wurtzite zinc oxide, Cr_Zn defect, charge +1, spin 3/2, about Cs symmetry, nucleus: Zn with 4 O at 1.96 to 2.04 Å, 3.28 Å from the atom with the most spin, mean of 3 alike by PBEsol on HSE06 geometries → quadrupole coupling eQVzz/h of ⁶⁷Zn 12.0 MHz, net spin on the atom (in its Voronoi cell) 0.006 electrons